Calculated properties

According to HISS, substitutional N at the O site in a-InGaZnO with In:Ga:Zn = 5:1:6 (at an O site with original In–O bond lengths of 2.14, 2.20 and 2.21 Å, E_F at the CBM, referenced to ½N2 and ½O2) (remark: a learned potential made the glass; not checked against measurements, and a related check on crystals missed; one site in one model) has an E_form, charge state +1 of 5.37 eV and an E_form, charge state -1 of 4.29 eV.

According to RPBE//rev-vdW-DF2, Al(CH3)3Br adsorbed on Al-terminated γ-TiAl(110) (remark: the same calculation in rev-vdW-DF2 missed its lab check) has a formation energy w.r.t. Al(s) + HBr(g) + CH4(g) + H2(g) of 0.84 eV.

According to HISS, substitutional F at the O site in a-InGaZnO with In:Ga:Zn = 3:1:1 (O site, original bond lengths 1.91 Å (Zn), 2.02 Å (In), 2.03 Å (In), Fermi energy at the CBM, relative to ½F2 and ½O2) (remark: a learned potential made the glass; not checked against measurements; one site in one model) has an E_form, charge state +1 of -0.78 eV.

At the rev-vdW-DF2 level, adsorbed SiH2CH3 on the Si-terminated (011) facet of PtSi (axes chosen so that b < a < c) (remark: this method missed its lab check) shows a ΔE_form with CH4, SiH4 and H2 gases as the energy reference of -0.77 eV.